{"compound": "BaSr2AlO", "space_group": "P4/mmm", "method": "LDA", "heat of formation [eV/atom]": -1.41}